Calculated properties

Within r2SCAN-D4/SMD//B3LYP-D4, the aqueous cleavage of the Si-O bond of Si(CH3)(OH)2-OSiH3 (a cluster model of a low-k organosilicate) by water (no further explicit waters, etchant at 1 mol/L, associative path) (remark: this method missed its lab check) is found to have a Gibbs energy change ΔG for forming the prereaction complex from the separated reactants at 25 °C of 5.3 kJ/mol, a Gibbs energy of activation Δ‡G for TS1 measured from the isolated reactants (formation of the Si-O bond, 25 °C) of 119.8 kJ/mol, a free energy ΔG of the reaction intermediate referenced to infinitely separated reactants (adduct, 25 °C) of 114.0 kJ/mol, a ΔG‡ of the second TS (Si–O scission with H transfer, 25 °C) measured from the separated reactants of 144.3 kJ/mol and a relative Gibbs energy of the post-reaction complex (25 °C, separated reactants as zero) of 25.1 kJ/mol.